First-principles data

r²SCAN+rVV10 gives LiTi2Cl6 (space group P-31m) an E_exfol of 12.7 meV/Å^2 and an exfoliation energy excluding the vdW contribution of 2.07 meV/Å^2.
r²SCAN+rVV10 predicts that MnSn2Se4 (space group No. 166) has an E_exfol of 21.65 meV/Å^2.
r²SCAN+rVV10 gives Ni2MnTe3 (space group P21/m) an E_exfol of 26.0 meV/Å^2 and an exfoliation energy excluding the vdW contribution of 7.72 meV/Å^2.
r²SCAN+rVV10 gives ScIn2Te4 (space group R-3m) an E_exfol of 19.6 meV/Å^2 and an exfoliation energy excluding the vdW contribution of 6.55 meV/Å^2.
r²SCAN+D3 gives Te2SeO7 (space group No. 31) (orbitals: O Se Te) an E_exfol of 41.2 meV/Å^2, an O s contribution to the monolayer valence band maximum of 0.00 %, an O p contribution to the monolayer valence band maximum of 71 %, a Se s contribution to the monolayer valence band maximum of 0.00 %, a Se p contribution to the monolayer valence band maximum of 0.00 % and a Te s contribution to the monolayer valence band maximum of 13 %.
r²SCAN+rVV10 predicts that MnTa2Se6 (space group C2/m) has an E_exfol of 23.51 meV/Å^2.
r²SCAN+rVV10 predicts that In2Te3 (space group No. 164) has an E_exfol of 21.5 meV/Å^2.
r²SCAN+rVV10 gives LaFeB (space group No. 129) an E_exfol of 73.3 meV/Å^2.
r²SCAN+rVV10 predicts that MgAl2S4 (space group P-3m1) has an E_exfol of 15.1 meV/Å^2 and an exfoliation energy excluding the vdW contribution of 2.72 meV/Å^2.
r²SCAN+U+rVV10 predicts that Mn3PtO8 (space group No. 166) has an E_exfol of 22.83 meV/Å^2.
vdW-DF3-opt2 gives β-GaS (space group P63/mmc) an E_exfol of 17.0 meV/Å^2, an ionisation energy of a free-standing layer of 6.475 eV, a net magnetic moment per unit area of a freestanding monolayer of 0 μB per nm², a calculated smallest direct bandgap minus fundamental bandgap of an isolated layer of 0.12 eV and a calculated band gap increase from bulk to freestanding monolayer of 1.02 eV.
r²SCAN+D4 gives AlAsO3 (space group No. 148) an E_exfol of 14.7 meV/Å^2, an ionisation energy of a free-standing layer of 6.14 eV, a net magnetic moment per unit area of a freestanding monolayer of 0 μB per nm², a calculated smallest direct bandgap minus fundamental bandgap of an isolated layer of 0.44 eV and a calculated band gap increase from bulk to freestanding monolayer of 0.97 eV.
r²SCAN+rVV10 gives rucklidgeite (PbBi2Te4) an E_exfol of 18.7 meV/Å^2 and an exfoliation energy excluding the vdW contribution of 4.05 meV/Å^2.
r²SCAN+D4 gives SbSe (space group No. 64) an E_exfol of 27.3 meV/Å^2 and an exfoliation energy excluding the vdW contribution of 14.49 meV/Å^2.
r²SCAN+D4 gives AsTeSe4 (space group No. 12) an E_exfol of 19.3 meV/Å^2 and an exfoliation energy excluding the vdW contribution of 6.91 meV/Å^2.
r²SCAN+rVV10 gives Te3SeO8 (space group No. 2) an E_exfol of 27.5 meV/Å^2 and an exfoliation energy excluding the vdW contribution of 10.8 meV/Å^2.